LiNbO3-type ZnSnO₃ by r2SCAN meta-GGA → modulus of rigidity 84 GPa, elastic modulus 221 GPa
Sc₅HfTi₂N₈ (P2/m, No. 10) by r2SCAN meta-GGA → modulus of rigidity 184 GPa, elastic modulus 439 GPa
Ba3BiN6 (Pm-3) by r2SCAN meta-GGA → modulus of rigidity 8 GPa, elastic modulus 23 GPa
TaPd₄ (I4/m, No. 87) by DFT (PBEsol) → modulus of rigidity 79 GPa, elastic modulus 212 GPa